Simulation summary

At the MS2 level, a nanosheet of GaS (gallium(II) sulfide) (R3m, No. 160) (4 layers) shows an E_vac − E_CBM of 3.95 eV. According to GGA-PBE, an As dopant on a Te site (site 3 of 6) in a sheet of Bi3SbTe6 (1 in 12) has an a-axis lattice constant of 4.334 Å, a unit-cell parameter b of 7.621 Å, a thickness excluding van der Waals radii of 7.579 Å, a mean distance between the dopant and its 6 nearest neighbours of 3.119 Å and an areal strain based on area per atom of -1.415 %. According to r²SCAN+rVV10, a N dopant on an O site (site 1 of 4) in ScTaO4 (scandium tantalate) (Pc, No. 7) (12.5% N) has a theoretical largest E_g near the Fermi energy of 1.186 eV and a theoretical ε(lowest unoccupied) − ε(highest occupied) of 0.890 eV. According to vdW-DF-cx, the (100) facet of TiVO4 (titanium vanadium oxide) (P-421m, No. 113) (9.1 Å film) has a magnetic moment of 0.17 μB/atom.